Formula	System	Method	Remark	Result
NiCp2 adsorbed on Ru(0001), with a quarter layer of O in hcp hollows (2×2)	molecular adsorption, coverage 0.99 nm⁻²	r2SCAN+rVV10	partly dissociated, with a bond stretched by over 18%	sum of the net atomic Bader charges over the adsorbate 0.18 e; work function change upon adsorption -1.29 eV; absolute Hirshfeld spin moment of the adsorbate 1.19 μ_B
the reaction Al(C2H5)2* + IrCl(CO)3* → Al(C2H5)2Cl* + Ir(CO)3* on Al/Ir-terminated IrAl(110)	-	r2SCAN+rVV10//rev-vdW-DF2	this method puts whole depositions too far uphill	ΔE$_{r}$ (each adsorbed species calculated separately) -0.68 eV